First-principles data

crystal  symmetry  system  functional  electron affinity [eV]
Mg$_{2}$H$_{2}$O$_{3}$  P$\bar{3}$m1, #164  sheet, 3 layers  PBEsol+D3  0.9